Calculated properties

1. BaRe₂O₈ (No. 70): r2SCAN meta-GGA optical permittivity ε_opt 3.01, min ω_opt(Γ) 4 cm^-1, highest optical phonon frequency for q → 0 including the nonanalytic term 1013 cm^-1